Calculated properties

free-standing (010) slab of monoclinic (P21/c) ZrO<sub>2</sub> with 6 cation layers, adsorbate density 1 HF/27 Å² on each face by r2SCAN on r2SCAN+rVV10 geometries (remark: not checked against measurements) -> E<sub>surf</sub> (mean of both faces, relative to the crystal and free HF at 0 K) 0.27 J/m², relative energy (references: bulk monoclinic P21/c and free HF, 0 K) 76.1 meV per cation, energy of adsorption on the initially bare film, per HF (negative when energetically favoured) -1.864 eV
unsupported 7-cation-layer HfO<sub>2</sub> (011) slab cleaved from the antipolar Pbca phase, clean slab, indexed to a 10.0 × 5.2 × 5.0 Å bulk cell by r2SCAN on r2SCAN+rVV10 geometries (remark: not checked against measurements) -> E<sub>surf</sub> (mean of both faces) 1.91 J/m², relative energy ΔE referenced to monoclinic P21/c bulk 660.6 meV per cation, energy of the parent bulk crystal relative to the bulk monoclinic (P21/c) phase 44.1 meV per cation, magnitude of the vacuum-level step across the film 0.00 eV
(001)-cut slab of alpha-PbO<sub>2</sub>-type GeO<sub>2</sub> (Pbcn) with 3 cationic layers and vacuum on both sides, clean slab, indexed to a 4.3 × 5.3 × 4.8 Å bulk cell by LDA on r2SCAN+rVV10 geometries (remark: not checked against measurements; it may have no barrier to the lower form; only metastable) -> E<sub>surf</sub> (mean of both faces) 1.81 J/m², E − E<sub>bulk</sub>(rutile, P42/mnm) 955.9 meV per cation, magnitude of the vacuum-level step across the film 0.00 eV
Rh<sub>2</sub>Si(111) surface (space group Pnma, No. 62), outer planes as cut: Rh/Rh/Rh/Rh at depths of 0.0/0.2/0.3/0.5 Å, axes: 5.5 × 3.9 × 7.4 Å by optB88-vdW//rev-vdW-DF2 (remark: not checked against measurements) -> E<sub>surf</sub> (at mid-range chemical potentials) 2.51 J/m²
HfSi (space group Pnma), (111) surface, outer planes as cut: Si/Hf/Si/Hf at depths of 0.0/0.7/0.8/1.1 Å, axes: 6.9 × 3.8 × 5.2 Å by rev-vdW-DF2 (remark: not checked against measurements) -> E<sub>surf</sub> 2.03 J/m²
polar o-phase (Pca21) Hf<sub>0.5</sub>Zr<sub>0.5</sub>O<sub>2</sub> (011) film with 6 layers of metal ions and vacuum on both sides, polar axis: c, ordering: alternate Hf/Zr planes, positive face: F⁻ added, negative face: O → F, count on each face: 1 per 37 Å² cell by r2SCAN+rVV10 (remark: not checked against measurements) -> E<sub>surf</sub> (mean of both faces, relative to the crystal and free HF and H2O at 0 K) 1.20 J/m², excess energy over the bulk monoclinic (P21/c) polymorph and free HF and H<sub>2</sub>O molecules at 0 K 507.8 meV per cation, energy of the parent bulk crystal relative to the bulk monoclinic (P21/c) phase 38.7 meV per cation, total-energy change from the pristine slab per charge pair introduced at the surfaces, with HF as reactant and H<sub>2</sub>O as product (negative = exothermic) -4.252 eV, E<sub>vac</sub>(P+ face) − E<sub>vac</sub>(P− face) 1.89 eV, change in ionization potential relative to the bare film (from the bulk VBM, averaged over both surfaces) 0.70 eV
freestanding corundum-type Ga<sub>2</sub>O<sub>3</sub> (α phase, R-3c) nanosheet with (11-20) faces and a thickness of 4 cation layers, clean slab, indexed to a 5.0 × 5.0 × 13.4 Å bulk cell by LDA on r2SCAN+rVV10 geometries (remark: not checked against measurements; it may have no barrier to the lower form; only metastable) -> E<sub>surf</sub> (mean of both faces) 1.77 J/m², energy relative to the bulk β (C2/m) phase 530.2 meV per cation, magnitude of the vacuum-level step across the film 0.28 eV
NiSi(101) surface (space group Pnma, No. 62), outer planes as cut: Si/Si/Si/Ni at depths of 0.0/0.7/1.4/1.5 Å, axes: 5.2 × 3.4 × 5.6 Å by RPBE//rev-vdW-DF2 (remark: not checked against measurements) -> E<sub>surf</sub> (at mid-range chemical potentials) 1.84 J/m²
Mo(100) surface (space group Im-3m, No. 229), without surface reconstruction by PBEsol (remark: not checked against measurements) -> E<sub>surf</sub> 3.59 J/m² [expt.: Mo (Im-3m): mean surface energy 2.6 J/m²]
W (space group Im-3m, No. 229), (3 2 -1)-oriented surface, non-reconstructed, misoriented from the (110) plane by r2SCAN+rVV10 on rescaled PBEsol geometries (remark: not checked against measurements) -> E<sub>surf</sub> 4.16 J/m²
a free-standing (0001) film of 10 cation layers cut from wurtzite (P63mc) GaN, 2×2 cell, with 3 × (OH⁻ added on the positive face and H⁺ added on the negative face) per 35 Å² cell by r2SCAN on r2SCAN+rVV10 geometries (remark: not checked against measurements) -> E<sub>surf</sub> (mean of both faces, relative to the crystal and free H2O at 0 K) 0.20 J/m², 0 K formation energy E<sub>form</sub> relative to wurtzite bulk (P63mc) and H<sub>2</sub>O(g) 22.1 meV per cation, total-energy change per pair of compensating surface charges, relative to the bare film, with H<sub>2</sub>O consumed (negative if favored) -4.613 eV
freestanding anatase (I41/amd) TiO<sub>2</sub> (101) slab with 4 cation layers, in-plane lattice: relaxed, reference area: as cut, surfaces: bare by r2SCAN+rVV10 (remark: not checked against measurements) -> E<sub>surf</sub> (mean of both faces) 0.83 J/m², magnitude of the vacuum-level step across the film 0.00 eV
(001)-cut slab of alpha-PbO<sub>2</sub>-type SnO<sub>2</sub> (Pbcn) with 6 cationic layers and vacuum on both sides, clean slab, indexed to a 4.7 × 5.7 × 5.2 Å bulk cell by one-shot HSE06 on r2SCAN+rVV10 orbitals and geometries (remark: not checked against measurements) -> E<sub>surf</sub> (mean of both faces) 1.62 J/m², E − E<sub>bulk</sub>(rutile, P42/mnm) 514.7 meV per cation, relative energy of the corresponding bulk phase (bulk rutile, P42/mnm, taken as zero) 59.5 meV per cation
MoSi<sub>2</sub>(102) surface (space group I4/mmm, No. 139), outer planes as cut: Si/Si/Mo/Si at depths of 0.0/0.4/0.8/1.2 Å, axes: 3.2 × 3.2 × 7.9 Å by rev-vdW-DF2 (remark: not checked against measurements) -> E<sub>surf</sub> (at mid-range chemical potentials) 2.65 J/m², E<sub>surf</sub> (Si-poor limit) 2.78 J/m², E<sub>surf</sub> (Si-rich limit) 2.52 J/m²
unsupported 5-cation-layer slab model of the (111) surface of cubic fluorite CeO<sub>2</sub> (Fm-3m), adsorbate density 5 H<sub>2</sub>O/51 Å² on each face by PBEsol on r2SCAN+rVV10 geometries (remark: the same calculation in r2SCAN+rVV10 missed its lab check) -> E<sub>surf</sub> (mean of both faces, relative to the crystal and free H2O at 0 K) -0.37 J/m², energy of adsorption on the initially bare film, per H<sub>2</sub>O (negative when energetically favoured) -0.761 eV
a free-standing (10-10) film of 6 cation layers cut from wurtzite (P63mc) AlN, 2×1 cell, with 2 HF taken up on each face per 31 Å² cell by PBEsol on r2SCAN+rVV10 geometries (remark: not checked against measurements) -> E<sub>surf</sub> (mean of both faces, relative to the crystal and free HF at 0 K) -1.17 J/m², 0 K formation energy E<sub>form</sub> relative to wurtzite bulk (P63mc) and HF(g) -187.2 meV per cation, energy of adsorption on the initially bare film, per HF (negative when energetically favoured) -3.389 eV